Computed values

Calculations on MgV2O6 (C2/m) with DFT (PBEsol) yield a ⟨d_NN⟩ (Mg site, 4-fold coordination) of 2.101 Å.

With DFT (PBE), we obtain for Mg₂SO₄ (P2/c) a ⟨d_NN⟩ (Mg site, 4-fold coordination) of 2.335 Å.

With DFT (LDA), we obtain for Mg₆S₂SeTe₃ (Cm) a ⟨d_NN⟩ (Mg site, 4-fold coordination) of 2.618 Å.

With DFT (PBE), we obtain for magnesium metaphosphate (C2/c) a ⟨d_NN⟩ (Mg site, 4-fold coordination) of 2.056 Å.

With rev-vdW-DF2, we obtain for MgSnO₂ (magnesium tin oxide) (Pm) a ⟨d_NN⟩ (Mg site, 4-fold coordination) of 2.030 Å.

With DFT (r2SCAN), we obtain for ordered Mg₀.₇₅Hg₀.₂₅S₀.₅Se₀.₅ (Cm) a ⟨d_NN⟩ (Mg site, 4-fold coordination) of 2.512 Å.